Computed values

Q: What does PW91 give for WSnTe4 in P-6m2?
A: The electronic density of states near the Fermi level (within about 0.2 eV) is 0.386 states/eV per atom.

Task: estimate the PBEsol+D3(BJ) result for tin (Sn) in Ia-3.
Answer: electronic density of states near the Fermi level (within about 0.2 eV) 0.299 states/eV per atom

Q: What does GGA-PBE give for PdPtSbBi in P3m1?
A: The electronic density of states near the Fermi level (within about 0.2 eV) is 0.530 states/eV per atom and the Fermi-surface average of v_F is 7.235 10⁵ m/s.

Task: estimate the r²SCAN result for ZrMoPBr in Pmm2 (constrained to the ZrMoPI lattice).
Answer: electronic density of states near the Fermi level (within about 0.2 eV) 0.329 states/eV per atom and Fermi-surface average of v_F 4.427 10⁵ m/s

Q: What does r²SCAN give for ordered Hf1.5Ti1.5N2 in R32?
A: The electronic density of states near the Fermi level (within about 0.2 eV) is 0.393 states/eV per atom.

Q: What does LDA give for NbS2 in P-3m1?
A: The electronic density of states near the Fermi level (within about 0.2 eV) is 0.517 states/eV per atom and the Fermi-surface average of v_F is 5.090 10⁵ m/s.

Task: estimate the r²SCAN result for CrMoN2 in P-3m1 (remark: doubtful).
Answer: electronic density of states near the Fermi level (within about 0.2 eV) 0.655 states/eV per atom and Fermi-surface average of v_F 4.538 10⁵ m/s

Task: estimate the LDA result for CuSn3O4 in P4mm.
Answer: electronic density of states near the Fermi level (within about 0.2 eV) 0.217 states/eV per atom

In the lab, TiRu (Pm-3m) shows a melting point of 2130 °C (CsCl type, congruent, assessed from thermal analysis).
Task: estimate the GGA-PBEsol result for B2 TiRu.
Answer: electronic density of states near the Fermi level (within about 0.2 eV) 0.254 states/eV per atom, Fermi-surface average of v_F 7.363 10⁵ m/s and T_m 2488 K

Q: What does AM05 give for TaSi3CGe3 in Pmm2?
A: The electronic density of states near the Fermi level (within about 0.2 eV) is 0.262 states/eV per atom.

Q: What does r²SCAN give for Co4InTl in P-6m2 (at 6 GPa)?
A: The electronic density of states near the Fermi level (within about 0.2 eV) is 1.246 states/eV per atom, the DOS spin polarization near E_F is -72.34 % and the maximum spin magnetic moment on a single atom is 1.901 μ_B.

Task: estimate the GGA-PBE result for Ag2KVF6 in Fm-3m.
Answer: electronic density of states near the Fermi level (within about 0.2 eV) 0.798 states/eV per atom, DOS spin polarization near E_F 91.16 % and maximum spin magnetic moment on a single atom 1.582 μ_B